First-principles data

PrTm3S6 (P21/m) by r²SCAN => energy separation between the two highest valence bands 0.32 eV
rubidium cadmium bismuth arsenide Rb₂Cd₂BiAs (P4mm) by r2SCAN+rVV10 => energy separation between the two highest valence bands 0.00 eV
C₁₄H₂₀N₂O (P1̄) by r2SCAN+rVV10 => energy separation between the two highest valence bands 0.02 eV
lithium lead titanium oxide Li₄PbTiO₆ (C2) by r²SCAN => energy separation between the two highest valence bands 0.05 eV
ordered Cd₀.₂₅Zn₀.₇₅Se (Amm2) by r2SCAN+rVV10 => energy separation between the two highest valence bands 0.00 eV
hexagonal Na₃Bi (P6₃/mmc) by r2SCAN+rVV10 => energy separation between the two highest valence bands 0.00 eV
rubidium silver indium chloride Rb₂AgInCl₆ (R3̄) by r2SCAN+rVV10 => energy separation between the two highest valence bands 0.00 eV
C₂₂H₂₈Cd₃N₂O₁₄P₂ (P1̄) by r2SCAN+rVV10 => energy separation between the two highest valence bands 0.00 eV
Ba2HOBr (P3m1) by r2SCAN+rVV10 => energy separation between the two highest valence bands 0.03 eV
Sr2MgP2 (Cmc21) by r2SCAN+rVV10 => energy separation between the two highest valence bands 0.11 eV
bismuth aluminum oxide BiAlO₃ (R3̄) by r2SCAN+rVV10 => energy separation between the two highest valence bands 0.39 eV
Rb4OSe (Fddd) by r2SCAN+rVV10 => energy separation between the two highest valence bands 0.00 eV
C₁₇H₁₇N₃O₃ (P1̄) by r2SCAN+rVV10 => energy separation between the two highest valence bands 0.37 eV
ordered Rb₁.₅Li₀.₅Se (Ibam) by r2SCAN+rVV10 => energy separation between the two highest valence bands 0.00 eV
mercury tin bromide Hg₂SnBr₂ (R3̄m) by r2SCAN+rVV10 => energy separation between the two highest valence bands 2.11 eV
C35H27N3O2 (C2) by r2SCAN+rVV10 => energy separation between the two highest valence bands 0.01 eV
Cu₃AsS₃ (C2/c) by r²SCAN => energy separation between the two highest valence bands 0.00 eV
Ag₄BrCl₂F (Pmn2₁) by r2SCAN+rVV10 => energy separation between the two highest valence bands 0.00 eV
Cd(NH3)2F2 (C2/m) by r2SCAN+rVV10 => energy separation between the two highest valence bands 1.22 eV
Sb₄SiTe₇ (P3̄m1) by r2SCAN+rVV10 => energy separation between the two highest valence bands 0.21 eV
cesium rubidium beryllium fluoride CsRbBeF₄ (P2₁/m) by r²SCAN => energy separation between the two highest valence bands 0.00 eV
SrSnTe2 (R-3m) by r2SCAN+rVV10 => energy separation between the two highest valence bands 0.86 eV
titanium platinum bismuth antimonide Ti₃Pt₄Bi₂Sb₂ (I4̄2m) by r²SCAN => energy separation between the two highest valence bands 0.13 eV
MgGa2I8 (C2/m) by r2SCAN+rVV10 => energy separation between the two highest valence bands 0.00 eV